Computed values

HfO2 on In2O3 (both amorphous), Hf atom (bonded to 5 O at 2.03 to 2.37 Å and 1 N at 2.12 Å; bonded to the added N; 0.5 Å into the amorphous HfO2 from the interface) at an O vacancy with added N (charge -1; at the interface) in a stack by HSE06 ΔSCF (remark: atoms' shifts narrowly missed their lab check; one small model of the interface; the frozen core made Hf's shifts 21% too large in test molecules) => ΔEB(Hf 4f) relative to the same atom in the defect-free system -0.66 eV
amorphous HfF4 model, reaction Hf(NMe2)2* + F* + Ga(NMe2)3(g) → Hf(NMe2)3* + GaF(NMe2)2(g) at a top Hf atom (originally bonded to 6 F), 1.39 nm² supercell by r2SCAN+rVV10 (remark: not checked against measurements; a state may be metastable; one site of one small amorphous model) => reaction energy of ligand uptake 0.33 eV
cubic diamond (C), point defect Na_C, charge -1, spin 1, about C2v symmetry, nucleus: C with 4 C at 1.54 to 1.56 Å, 2.56 Å from the atom with the most spin, mean of 2 alike by HSE06 => isotropic ¹³C hyperfine coupling constant 6.73 MHz, b(¹³C) (where A∥ = a + 2b) -0.64 MHz, Voronoi atomic spin population ρ 0.016 electrons, integrated s spin density inside the atomic PAW sphere 0.002 electrons, net p-electron spin within the atom's projector augmented-wave sphere 0.011 electrons
amorphous In-Ga-O with In:Ga = 1:2, Ga atom (neighbours O at 1.83, 1.84 and 1.86 Å; nearest metal Ga at 3.11 Å; 2.56 Å from the defect) with the most spin in its sphere at an O vacancy holding one H (charge 0; as H on metal; the missing O was bonded to 3 Ga; nearest metals Ga at 1.6 Å, Ga at 2.2 Å, Ga at 2.6 Å, Ga at 2.8 Å and Ga at 3.1 Å) by HSE06 on r2SCAN geometries (remark: a learned potential made the glass; this form is never the stable one in HSE06) => local s spin magnetization inside the PAW sphere 0.072 electrons, α minus β p-electron population in the atom's PAW sphere 0.085 electrons, d contribution to the atomic spin moment inside the PAW sphere 0.011 electrons
amorphous-phase Ta2O5, one Kr atom by rev-vdW-DF2 on r2SCAN+rVV10 geometries (remark: not checked against measurements; a learned potential made the glass) => binding energy at the deepest site in the host (free gas as zero, negative if bound, median across 5 cells) 0.58 eV
B4 ZnO, Ag_Zn-V_Zn associate, charge 0, spin 1/2, about Cs symmetry, nucleus: O with 4 Zn at 1.97 to 1.98 Å, 2.98 Å from the atom with the most spin, mean of 2 alike by PBEsol on HSE06 geometries (remark: not a gapped ground state in this method) => Fermi contact hyperfine coupling a_iso of ¹⁷O -0.57 MHz, anisotropic ¹⁷O hyperfine coupling constant b (A∥ = a + 2b) -4.67 MHz, nuclear quadrupole coupling constant of ¹⁷O -0.52 MHz, Voronoi atomic spin population ρ 0.030 electrons
zincblende GaAs (space group #216), Cu_Ga-Si_Ga associate, energetically preferred configuration in each charge state by HSE06 => ε(0/-1) − E_VBM at ΔV/V = -1.5% (hydrostatic) 0.281 eV, ε(0/-1) − E_VBM at ΔV/V = +1.5% (hydrostatic) 0.278 eV, charge transition level ε(0/-1) relative to the VBM at -2% biaxial strain in the (001) plane, most favorable defect orientation 0.259 eV, charge transition level ε(0/-1) relative to the VBM at +2% biaxial strain in the (001) plane, most favorable defect orientation 0.195 eV, defect level E(0/-1) − Ev in the most stable orientation, uniaxially stressed along [110] to -1% strain 0.270 eV, defect level E(0/-1) − Ev in the most stable orientation, uniaxially stressed along [110] to +1% strain 0.263 eV
wurtzite GaN (space group #186), point defect Ir_i, charge state +2, total spin 1/2, point group approx. Cs by r2SCAN on HSE06 geometries (remark: this charge is never the stable one) => total gallium spin population 0.03 electrons, total iridium spin population 0.49 electrons, total nitrogen spin population 0.48 electrons